CCSD(T)//ωB97X-D3(BJ) run on vapor-phase protolysis VOCl3 + CH3CH(CH3)OH -> VO(CH3CH(CH3)O)Cl2 + HCl (remark: the same calculation in ωB97M-V missed its lab check on transition metals' reaction enthalpies) finished: ΔHr(T = 298 K) = -34.8 kJ/mol
DFT (r2SCAN) run on hexagonal GeO2, P(Ge)–Hf(Ge) pair, charge +1, C1 symmetry, local vibrational mode: the 2nd highest of 9, mainly a stretch of O-P (remark: its lab check passed, but had no case like this) finished: harmonic vibrational frequency = 1091 1/cm, harmonic vibrational frequency with ¹⁸O substituted for ¹⁶O at an O site 1.53 Å from the defect P atom = 1061 1/cm
DFT (r2SCAN) run on amorphous InZnO_x (In/Zn = 1/3), O atom (bonded to 4 Zn; 3.37 Å from the defect) at an O vacancy holding one H (charge -1; as H on metal; the missing O was bonded to 2 In and 2 Zn; nearest metals Zn at 2.1 Å, In at 2.2 Å, In at 2.3 Å, Zn at 2.8 Å and Zn at 3.0 Å) (remark: such values missed their lab check; a learned potential made the glass; it may ionize in a larger cell; metals trap two of the electrons, and in HSE06 such forms are almost never as stable as charge +1; the sign means little, as η is near 1) finished: ¹⁷O C_Q = -1.18 MHz, quadrupolar asymmetry parameter ηQ = 0.91
HSE06 on r2SCAN+rVV10 geometries run on P42/nmc tetragonal Hf0.75Zr0.25O2, Y on 12.5% of cation sites, compensating O vacancies on 3.12% of O sites, stress-free, one quasi-random Hf21Zr7Y4O62 cell (remark: the same calculation in r2SCAN+rVV10 missed its lab check) finished: energy relative to the polar orthorhombic Pca2_1 phase = -2.7 meV per formula unit
harmonic transition-state theory on RPBE//rev-vdW-DF2 run on dissociation of adsorbed MoO2Cl2 into adsorbed MoOCl2 and O on Al-precovered Mo(110) (14.3 Al atoms per nm²), 1.12 nm² cell (remark: may be too fast, as any rise to the separated fragments isn't counted) finished: log10 γ at 300 °C, γ = reaction probability per gas-surface collision = 0.0
transition-state theory with Eckart tunneling on ωB97M-V//ωB97X-D3(BJ) run on gas-phase proton-transfer reaction Mo(CH3O)2Cl3 + CH3OH → Mo(CH3O)3Cl2 + HCl (remark: this method missed its lab check on rates; overstated, as the saddle lies below the reactants) finished: log₁₀ reaction probability per collision (100 °C, high-pressure limit) = -3.9, log₁₀ reaction probability per collision (200 °C, high-pressure limit) = -4.3, log₁₀ reaction probability per collision (300 °C, high-pressure limit) = -4.5, log₁₀ reaction probability per collision (400 °C, high-pressure limit) = -4.7
RPBE on rescaled rev-vdW-DF2 geometries run on adsorbed S atom on TaSi2(10-12) with Si termination, 1.0 S atoms/nm², most stable site (remark: the same calculation in rev-vdW-DF2 missed its lab check on pure metals) finished: energy change on adsorbing one sulfur atom from gaseous H2S, leaving H2 in the gas phase (negative if energy is released) = -1.70 eV
hybrid DFT (HSE06) run on β-Si3N4 [P63/m, No. 176], Rh(Si) defect, charge -2, spin 3/2, about Cs symmetry, nucleus: N with 2 Si at 1.65 Å and 1 Rh at 2.07 Å, 2.07 Å from the atom with the most spin finished: site-projected net spin of p character (PAW sphere) = 0.068 electrons
DFT (r2SCAN) run on GaP [F-43m], Si on P's site at the P core of the 90° Shockley partial, Burgers vector 1/6⟨112⟩, line along ⟨110⟩, glide plane (111), core structure: glide set, with the double-period reconstruction, one defect per 15.4 Å of line (remark: not checked against measurements) finished: 0/-1 charge-state transition energy in the bulk crystal, away from the dislocation, referenced to the bulk valence band edge = 0.08 eV
PBEsol on HSE06 geometries run on monoclinic ZrO2 [P21/c], F on O's site next to Sc on Zr's site, charge +1, spin 1/2, on the O site with 3 Zr at a mean 2.09 Å, about C1 symmetry, nucleus: O with 3 Zr at 2.05 to 2.17 Å, 2.74 Å from the atom with the most spin finished: a_iso(¹⁷O) = -4.67 MHz, ¹⁷O dipolar hyperfine coupling T (A∥ = a_iso + 2T) = -11.3 MHz, eQV_zz/h at the ¹⁷O nucleus = 0.98 MHz, Voronoi atomic spin population ρ = 0.072 electrons
harmonic transition-state theory on rev-vdW-DF2 run on the reaction SiHCl3* → SiHCl2* + Cl* on Si-terminated Mo3Si(110) precovered with 5.9 I per nm², 1.35 nm² cell (remark: this method missed its lab check on clean surfaces' barriers; the layer rearranges into a higher form than its reference, and a lower one may exist; only an estimate, as no saddle converged) finished: base-10 logarithm of the forward reaction rate constant in s⁻¹ at 200 °C = -9.0, base-10 logarithm of the forward reaction rate constant in s⁻¹ at 300 °C = -5.5, base-10 logarithm of the forward reaction rate constant in s⁻¹ at 400 °C = -3.0, log10 of the reactive sticking coefficient at 300 °C, neglecting site blocking by the layer = -19.2
r2SCAN on HSE06 geometries run on rutile SnO2, Au(Sn) defect, charge -1, spin 1, about D2h symmetry, nucleus: O with 3 Sn at 2.04 to 2.08 Å, 4.7 Å from the atom with the most spin, mean of 2 alike (remark: the ground state is unsure) finished: eQV_zz/h at the ¹⁷O nucleus = 6.25 MHz, Voronoi atomic spin population ρ = 0.015 electrons
r2SCAN+rVV10 run on hydroxylated anatase TiO2(001) slab with 4.7 terminally bound OH per nm² of surface, surface Ti atom (bonded to 6 O; 1.5 Å below the adsorbate-free surface's top heavy atom) beside intact adsorbed MoO2Cl2, coverage 0.78 per nm² (remark: the real surface's full reconstruction is left out) finished: minimum Ti–O bond length = 1.81 Å, maximum Ti–O bond length = 2.12 Å
B3LYP-D4/C-PCM run on the third transition state in the aqueous cleavage of the Si-N bond of Si(NH2)F2-N(SiH3)2 (a cluster model of silicon nitride) by HF with HCl, 3 further explicit waters, etchant at 1 mol/L, its parts already together, associative path; at this point: H transfer finished: r(Si–N_leaving) = 1.868 Å, imaginary frequency magnitude = 517 1/cm
DFT (r2SCAN) run on amorphous GaZnO_x (Ga/Zn = 2/1), O atom (bonded to 1 Ga and 2 Zn; 3.45 Å from the defect) at an O vacancy with one H 3.5 Å away (charge -1; as H on metal; the missing O was bonded to 2 Ga and 1 Zn; the metals nearest to the vacant site are Ga at 1.3 Å, Ga at 1.8 Å, Zn at 2.1 Å, Ga at 3.2 Å and Ga at 3.5 Å) (remark: not checked against measurements; a learned potential made the glass; metals trap two of the electrons; without the cell's charged background, about 0.2 eV higher per unit of positive charge; with the core hole its sign may differ) finished: initial-state oxygen 1s core-electron binding energy minus its mean value in the film without defects = -0.43 eV, initial-state O 1s core-level shift (CLS) from the same atom's binding energy in the pristine structure = -0.29 eV
rev-vdW-DF2//r2SCAN+rVV10 run on ZnF2(110), ligand transfer F* + GaCl3 → Cl* + GaFCl2, which hands Cl to a top Zn atom (originally bonded to 5 F), 1.65 nm² cell (remark: r2SCAN+rVV10 missed its lab check on barriers; no saddle was found) finished: activation energy from the adsorbed state = 1.68 eV